Simulation summary

We ran r2SCAN + Kubo-Greenwood on PBEsol geometries on randomly distributed substitutional Cu on Mo sites in Mo [Im-3m] (3.0 defects per 100 lattice sites, static lattice, directionally averaged) and found that its electrical resistivity in the T → 0 limit is 19.3 micro-ohm cm and its specific residual resistivity of the defects ρ_0/c is 6.4 μΩ cm per % of sites.

When randomly distributed substitutional Cu on Ni sites in NiSi [Pnma] (Ni-site fraction 12%, overall site fraction 6.2/100, no phonons, direction-averaged) is calculated with PBEsol + Kubo-Greenwood (remark: the extrapolation to zero broadening is over 20% unsure), the electrical resistivity in the T → 0 limit is 8.8 micro-ohm cm and the specific residual resistivity of the defects ρ_0/c is 1.4 μΩ cm per % of sites.

When randomly distributed substitutional Nb on Ru sites in Ru [P6₃/mmc] (3.1 defects per 100 lattice sites, static lattice, directionally averaged) is calculated with r2SCAN + Kubo-Greenwood on PBEsol geometries, the electrical resistivity in the T → 0 limit is 7.7 micro-ohm cm and the specific residual resistivity of the defects ρ_0/c is 2.5 μΩ cm per % of sites.

When randomly placed Co atoms on Cu sites in Cu [Fm-3m] (12.0 per 100 lattice sites, begun with parallel moments, atoms at rest, averaged over directions, two spin channels in parallel) is calculated with PBEsol + Kubo-Greenwood (remark: spin mixing could raise it severalfold; functionals differ widely on it; from only two cells), the electrical resistivity in the T → 0 limit is 7.3 micro-ohm cm and the specific residual resistivity of the defects ρ_0/c is 0.61 μΩ cm per % of sites.

When Ni₅₄Al₃₆N₁₀ in the amorphous state (quenched from the melt, spins initialised parallel, no thermal vibrations, 1/ρ = 1/ρ↑ + 1/ρ↓) is calculated with LDA + Kubo-Greenwood on PBEsol geometries (remark: the same calculation in PBEsol missed its lab check on glasses; spin mixing could raise it; a learned potential made the glass), the residual (temperature-independent) part of the resistivity is 145 micro-ohm cm.